Calculated properties

MgZn5Se4Te2 [P31m] by r2SCAN => m_e* 0.15 m0
Ba2Zn7Tl [P-4m2] by PET-OMat-S (machine-learned potential) => second-order elastic constant C44 18.97 GPa, VRH Poisson's ratio 0.363, polycrystalline longitudinal sound velocity 2.775 km s⁻¹, transverse elastic wave velocity in the polycrystal 1.285 km s⁻¹, Debye temperature from elastic wave velocities 149.2 K
CrCoCsO4 [Pmmn] by r2SCAN => total magnetic moment per atom 0.29 μB per atom
InAu2Gd2 [P4/mbm] by HSE06 => calculated VBM–CBM gap 0.00 eV